Crystal, Symmetry, Case, Method, Remark, Result
WOI3 on the (110) surface of tungsten, -, -, optB88-vdW//rev-vdW-DF2, "the same calculation in rev-vdW-DF2 missed its lab check on binding energies; some starts fell apart, so it may be short-lived", adsorption free energy in the harmonic approximation at 200 °C and 10 Pa -4.41 eV; adsorption free energy in the harmonic approximation at 300 °C and 10 Pa -4.10 eV; adsorption free energy in the harmonic approximation at 400 °C and 10 Pa -3.78 eV
elementary step Mo(cyclo[CCHCHCHCHCH])(CO)3(ads) → Mo(CO)3(ads) + cyclo[CCHCHCHCHCH](ads) on the Mo(110) surface, -, -, RPBE//rev-vdW-DF2, -, barrier height from the adsorbed reactant to the transition state 0.76 eV
wurtzite AlN with Mg on 4.17% of the cation sites and O on 4.17% of the anion sites, -, "zero stress, one Al46Mg2N46O2 special quasirandom structure (SQS)", r2SCAN+rVV10, -, mean in-plane Born effective charge of O (plane normal to c) -2.19 e; average Born effective charge of O along the c axis -2.50 e
AlAs, -, "Nb substitutional on Al, chemical potentials referenced to the elemental phases", HSE, a hybrid suits this metal reservoir poorly; not checked against measurements, formation energy for EF in the middle of the band gap 2.12 eV; defect charge state q (EF at midgap) 0.00 e; ΔEf(q = +2) with the Fermi energy at the VBM 1.29 eV; ΔEf(q = +1) with the Fermi energy at the VBM 1.43 eV; ΔEf(q = 0) with the Fermi energy at the VBM 2.12 eV
wurtzite AlN, P63mc, "B on Al's site next to a vacancy of Al, charge 0, spin 3/2, about C1 symmetry, nucleus: Al with 4 N at 1.87 to 1.93 Å, 1.93 Å from the atom with the most spin", HSE, the isotropic part lacks core polarization, isotropic component of the aluminum-27 hyperfine interaction -8.93 MHz; axial part b of the aluminum-27 hyperfine interaction (A∥ = A_iso + 2b) 0.21 MHz
amorphous 2:1:1 indium-gallium-zinc oxide, -, "O atom (bonded to 1 Ga and 2 Zn; to 1 In, 2 Ga and 1 Zn without the defect; 3.10 Å from the defect) at interstitial H (charge +1; as a hydroxyl; nearest metals Zn at 2.4 Å, In at 2.6 Å, Zn at 2.6 Å, Ga at 2.7 Å and In at 2.8 Å)", HSE06 on r2SCAN geometries, such values missed their lab check; a learned potential made the glass; includes a lasting rearrangement of the glass, oxygen-17 quadrupolar coupling C_Q 4.52 MHz
amorphous 2:2:1 indium-gallium-zinc oxide, -, "O atom (bonded to 2 In and 1 Ga at 1.86 to 2.19 Å), undefected host, quenched structure no. 5", r2SCAN with semicore states, such values missed their lab check; a learned potential made the glass, oxygen-17 quadrupolar coupling C_Q 4.71 MHz
amorphous SiO2 with 4.1 OH per 100 Å² of surface, -, "reaction O-H* + HfCl4 → O-HfCl3* + HCl at a full inhibitor layer of butyltrihydroxysilane (bound by Si(nBu)(OH)3 + H* → SiC4H11O2* + H2O; 2.8 per nm²), less one molecule per cell,, at a gas pressure of 10 Pa, in a 1.45 nm² simulation cell", transition-state theory on optB88-vdW//r2SCAN+rVV10, not checked against measurements; one patch of a glass that a learned potential made; the slab has a lower form; with estimated vibrations, EA (Arrhenius) for volatile product desorption at 250 °C 0.34 eV; common logarithm of k_des in s⁻¹ for the volatile product at 250 °C 12.3
Zr-doped wurtzite GaN with Zr on 6.25% of cation sites and charge-compensating vacancies on 2.08% of cation sites, -, "zero stress, one Ga44Zr3N48 special quasirandom structure (SQS)", r2SCAN+rVV10, not checked against measurements, clamped static relative permittivity perpendicular to the c axis 10.17; clamped static relative permittivity along the c axis 11.58
clean monoclinic HfO2(-111) slab, -, "surface O atom (bonded to 2 Hf, and to Zr of the adsorbate; level with the adsorbate-free surface's top heavy atom) beside intact adsorbed ZrCl4, adsorbed at an areal density of 0.76/nm²", HSE06 ΔSCF on r2SCAN+rVV10 geometries, "its lab check passed, but had no case like this; partly dissociated, with a bond stretched by over 18%", binding energy Eb of the oxygen 1s level with respect to the vacuum level of the surface without adsorbates (calibrated to one measured line) 535.64 eV; O 1s binding energy shift relative to the substrate peak 0.16 eV
the (001) twin boundary in β-Ga2O3, -, -, r²SCAN, not checked against measurements, "work of separation W_sep to relaxed, clean crystal surfaces 1.83 J m-2; work of cohesion of the perfect crystal across the grain-boundary planes 2.68 J m-2"
adlayer of acac on Ni/Si-terminated NiSi(010) (axes b < a < c), -, "1.16 nm² cell, acac: acetylacetonate", RPBE//rev-vdW-DF2, "not checked against measurements; at best metastable in rev-vdW-DF2; a forced packing, past saturation", "adsorbate formation energy, averaged over all adsorbates at 5.2/nm², with respect to CH4(g), H2O(g) and H2(g) 8.03 eV"
gaseous PH2(SiH3), -, name: (silyl)phosphine, binary-encounter-Bethe (BEB) theory on Hartree-Fock orbitals with an ωB97M-V threshold, not checked against measurements, "electron-impact ionization rate constant (Maxwellian EEDF, Te = 2 eV) 2.7e-16 m³/s; electron-impact ionization rate constant (Maxwellian EEDF, Te = 3 eV) 2.2e-15 m³/s; electron-impact ionization rate constant (Maxwellian EEDF, Te = 5 eV) 1.4e-14 m³/s; electron-impact ionization rate constant (Maxwellian EEDF, Te = 10 eV) 6.9e-14 m³/s"
Si, -, "defect pair of substitutional In and Fe at an interstitial site, charge +1, spin 2, about Cs symmetry, nucleus: In with 4 Si at 2.50 to 2.65 Å and 1 Fe at 2.77 Å, part of the defect, 2.77 Å from the atom with the most spin", DD-PBE0 on HSE06 geometries, the isotropic part lacks core polarization, ¹¹⁵In isotropic hyperfine constant -8.19 MHz; anisotropic ¹¹⁵In hyperfine interaction constant b (A∥ = a + 2b) 16.2 MHz
gaseous TeH(SiH3), -, name: hydrido(silyl)tellurium, binary-encounter-Bethe (BEB) theory on Hartree-Fock orbitals with an ωB97M-V threshold, not checked against measurements, peak electron-impact TICS 10.2 Å²; electron ionization (EI) cross-section peak energy 54 eV
Sr4Ti3O10 in the Ruddlesden-Popper structure, -, "(001) film at 0% biaxial strain, space group Cmce, the ideal Ruddlesden-Popper cell's axes a ≤ b, single domain at 0 K and fixed strain", DFT-LDA, the same calculation in r2SCAN+rVV10 missed its lab check, smallest principal component of the static permittivity tensor 35.5; intermediate principal component of the diagonalized static dielectric tensor 198; largest eigenvalue of the static dielectric tensor 209
zinc-blende GaP, F-43m, "Si on P's site, charge -1", r²SCAN, -, Si-Ga bond length (4 nearest Ga atoms) 2.35 angstrom; stretching force constant between silicon and each of its 4 nearest gallium atoms 8.5 eV/Å²
oxygen vacancy in a metal-insulator-metal structure with amorphous Al2O3 and Ru(0001) electrodes, -, "distance to the outermost electrode plane 3.6 Å, interface 2, in am-Al2O3, coordination 3 Al, sheet density 10.5×10¹³ cm⁻²", r²SCAN, one site in one model, shortest distance between Al atoms across the vacancy 2.64 angstrom
gas-phase reaction HfCl(NMe2)3 → Hf(NMe2)3 + Cl, -, -, a collision-limit estimate on ωB97M-V//PBE0-D3(BJ), not checked against measurements, "maximum possible log10 k∞ at 200 °C, k∞ in s⁻¹ -43.8; maximum possible log10 k∞ at 300 °C, k∞ in s⁻¹ -33.1; maximum possible log10 k∞ at 400 °C, k∞ in s⁻¹ -25.6"
single Ga atom on freestanding pristine monolayer GaSe, -, "adsorption geometry, 64-atom sheet under periodic boundary conditions", r2SCAN+rVV10, -, highest occupied eigenvalue aligned to the electrostatic vacuum potential on the atom's side -3.82 eV; E_LUMO − E_vac (atom side) -3.43 eV
silicon-rich hydrogenated amorphous silicon nitride (SiN:H) with 13% H (modelled as Si52N56H16), -, over 5 cells of 124 atoms, PBE0-D3(BJ) on r2SCAN+rVV10 geometries, the glass is a bond-switching model, "computed Γ-point bandgap (median, with band-tail states) 4.08 eV"
gas-phase dissociative electron attachment e⁻ + SnMe2Br → SnMe2⁻ + Br, -, -, CCSD(T)//ωB97X-D3(BJ), not checked against measurements, thermodynamic threshold energy at 0 K 1.62 eV
the reaction SiFN(CH3)2* → SiN(CH3)2* + F* on Si-terminated Mo3Si(110), -, -, rev-vdW-DF2, -, "Si–F distance in the transition state, breaking bond 2.02 angstrom; magnitude of the imaginary vibrational wavenumber at the saddle point, slab kept rigid 147 cm⁻¹; q_Bader(ads) at the TS -0.84 e; ΔZPE‡ (forward) -0.04 eV"
bare Ir(111), -, "ordered monolayer of the carboxylic acid C19H38O2 (R-COOH → RCOO* + ½ H2, R = octadecyl), 3.93 molecules per nm², 1 per cell", optB88-vdW on rev-vdW-DF2 geometries, not checked against measurements; noisy by about 0.05 eV, bare-substrate work function 5.77 eV